DFT results

Crystal, Case, Theory, Remark, Change in adsorption energy relative to the clean surface (positive = weaker binding) [eV]
Mo(CH2CHCH2)Cp(CO)2 adsorbed on Mo(110) precovered with 4.6 H per nm², 1.75 nm² cell, optB88-vdW//rev-vdW-DF2, the same calculation in rev-vdW-DF2 missed its lab check on clean surfaces; a bond is so stretched that an adsorbate may be little more than its pieces; an adsorbed state may be short-lived; it may split as it lands, 0.09
"RuH2(PF3)3* on CO-precovered Ru(0001), 5.7 CO nm⁻²", surface cell area 1.59 nm², RPBE//rev-vdW-DF2, the same calculation in rev-vdW-DF2 missed its lab check on clean surfaces; an adsorbed state may be short-lived, 1.18